{"compound": "Al5W", "space_group": "P6322", "system": "0.2 at.% excess Al", "method": "PBEsol + transition-state theory with r2SCAN vibrations", "remark": "the same calculation in r2SCAN missed its lab check on diffusion in compounds; a lower path may exist", "E_a(W, ∥ c, 300 °C) for net transport, non-tracer [eV]": 4.99, "log10 of the mass-transport (non-tracer) diffusion coefficient of W along the c axis in cm²/s at 100 °C": -69.4, "log10 of the mass-transport (non-tracer) diffusion coefficient of W along the c axis in cm²/s at 300 °C": -45.9, "log10 of the mass-transport (non-tracer) diffusion coefficient of W along the c axis in cm²/s at 400 °C": -39.4}